Calculated properties

When HfTaAl₂ [Cmmm, No. 65] (fixed TiTaAl₂ cell) is calculated with DFT-r2SCAN, the resistivity ρ at 300 K is 14 micro-ohm cm.
We ran DFT-PBEsol on Ca₃InN [Pm3̄m, No. 221] (remark: doubtful: two programs disagree under PBEsol) and found that its resistivity ρ at 300 K is 31 micro-ohm cm.
We ran DFT-PBEsol on CaY3 [P4/mmm] and found that its resistivity ρ at 300 K is 68 micro-ohm cm.
We ran DFT-PBEsol on Lu₂N [R3̄m, No. 166] (fixed Sc₂N cell) and found that its resistivity ρ at 300 K is 19 micro-ohm cm.
When CaPdAuP₂ [I4̄m2, No. 119] is calculated with DFT-r2SCAN, the resistivity ρ at 300 K is 54 micro-ohm cm.
We ran DFT-PBEsol on Y₂Sc₂CAs₂ [I4/mmm, No. 139] and found that its resistivity ρ at 300 K is 97 micro-ohm cm.
We ran DFT-PBEsol on Ga₂NP [R3m, No. 160] (ε_[11̄00] = +2%, uniaxial) (remark: doubtful) and found that its resistivity ρ at 300 K is 43 micro-ohm cm.
When SrRuGe₃ [I4mm, No. 107] is calculated with DFT-PBEsol, the resistivity ρ at 300 K is 46 micro-ohm cm.
We ran DFT-PBEsol on NbRu2Cu [P4/mmm] and found that its resistivity ρ at 300 K is 17 micro-ohm cm.
We ran DFT-PBEsol on Ti₂GeC [R3̄m, No. 166] and found that its resistivity ρ at 300 K is 26 micro-ohm cm. When Ti2GeC (phase not stated) is measured, the resistivity is 30 μΩ cm (298 K, bulk sample, RRR 3.2).
When Ti2RhSi2 [P4/mbm] is calculated with DFT-PBEsol (remark: doubtful), the resistivity ρ at 300 K is 83 micro-ohm cm.
When Ba₂Pt [R3̄m, No. 166] is calculated with DFT-r2SCAN, the resistivity ρ at 300 K is 22 micro-ohm cm.
When WIr₂Ga [P4/mmm, No. 123] is calculated with DFT-r2SCAN, the resistivity ρ at 300 K is 10 micro-ohm cm.
We ran DFT-r2SCAN on Mo₂AsP [Imm2, No. 44] and found that its resistivity ρ at 300 K is 34 micro-ohm cm.
We ran DFT-r2SCAN on Zr4InGeN2 [P-6m2] and found that its resistivity ρ at 300 K is 38 micro-ohm cm.
We ran DFT-PBEsol on La₂GaSn [Amm2, No. 38] and found that its resistivity ρ at 300 K is 88 micro-ohm cm.
When BaMgAu₂Zn₂ [P3̄m1, No. 164] is calculated with DFT-r2SCAN, the resistivity ρ at 300 K is 19 micro-ohm cm.
When Sc₃S₄ [I4/mmm, No. 139] ((100) in-plane biaxial strain of +0.8%) is calculated with DFT-r2SCAN, the resistivity ρ at 300 K is 28 micro-ohm cm.
We ran DFT-PBEsol on MgTaPt₂ [Pmm2, No. 25] and found that its resistivity ρ at 300 K is 22 micro-ohm cm.
When Co₂NiSi₆ [P3̄m1, No. 164] is calculated with DFT-PBEsol, the resistivity ρ at 300 K is 8 micro-ohm cm.
We ran DFT-PBEsol on SrY₂Al₉ [R3̄m, No. 166] (fixed LaY₂Al₉ cell) and found that its resistivity ρ at 300 K is 30 micro-ohm cm.
When AgGe₂SiP₄ [Fmm2, No. 42] is calculated with DFT-PBEsol, the resistivity ρ at 300 K is 85 micro-ohm cm.
We ran DFT-r2SCAN on ruthenium monosilicide [Pnma, No. 62] and found that its resistivity ρ at 300 K is 36 micro-ohm cm.
We ran DFT-r2SCAN on W₃C₂ [R3̄c, No. 167] (remark: doubtful) and found that its resistivity ρ at 300 K is 85 micro-ohm cm.
We ran DFT-PBEsol on Ti₂ZnN MAX phase and found that its resistivity ρ at 300 K is 32 micro-ohm cm.
When HfZrRe4 [F-43m] is calculated with DFT-PBEsol (remark: doubtful), the resistivity ρ at 300 K is 55 micro-ohm cm.
We ran DFT-PBEsol on MgCdCu₂ [I4/mmm, No. 139] (fixed MgAgCu₂ cell) and found that its resistivity ρ at 300 K is 5 micro-ohm cm.
We ran DFT-PBEsol on D019 YMg₃ and found that its resistivity ρ at 300 K is 36 micro-ohm cm.
When LaZnGa2 [R-3m] is calculated with DFT-PBEsol, the resistivity ρ at 300 K is 27 micro-ohm cm.
When dititanium carbide [P3̄m1, No. 164] is calculated with DFT-PBEsol, the resistivity ρ at 300 K is 22 micro-ohm cm.
When WPtNi [I4mm, No. 107] is calculated with DFT-r2SCAN, the resistivity ρ at 300 K is 16 micro-ohm cm.
When TaIr₃ [P6₃/mmc, No. 194] (fixed TaNi₃ cell) is calculated with DFT-r2SCAN, the resistivity ρ at 300 K is 4 micro-ohm cm.